{"formula": "MgCl2 layer stacked antiparallel on SnS2 in the stacking midway between AbC AcB and AbC BaC", "case": "sites lettered from the bottom, anions in capitals, strained to a common lattice", "xc": "HSE06-D3(BJ) on r2SCAN+rVV10 geometries", "remark": "not checked against measurements", "ΔV (top vacuum − bottom vacuum) [mV]": 62.5}
{"formula": "bilayer of CdI2-type ZnBr2 on PtSe2 in parallel AbC AbC stacking (sites lettered from the bottom)", "case": "sites lettered from the bottom, anions in capitals, strained to a common lattice", "xc": "HSE06-D3(BJ) on r2SCAN+rVV10 geometries", "remark": "not checked against measurements", "ΔV (top vacuum − bottom vacuum) [mV]": 181.3}